First-principles data

Calculations on Co3CuAl2 (space group P4mm) (+3% biaxial strain in the (001) plane, other dimensions held) with GGA-PBEsol yield a lowest Γ-point phonon frequency excluding acoustic modes (imaginary reported as negative) of 128.2 cm^-1.

With r²SCAN, we obtain for orthorhombic NiIrMnV (space group Pmmm, orthorhombic) (remark: doubtful) a lowest Γ-point phonon frequency excluding acoustic modes (imaginary reported as negative) of 155.6 cm^-1.

Calculations on rhombohedral Sc3As2 (space group R-3m, rhombohedral) with r²SCAN yield a lowest Γ-point phonon frequency excluding acoustic modes (imaginary reported as negative) of 98.29 cm^-1.

Calculations on Al4N2PAs (space group P3m1) with r²SCAN yield a lowest Γ-point phonon frequency excluding acoustic modes (imaginary reported as negative) of 69.45 cm^-1.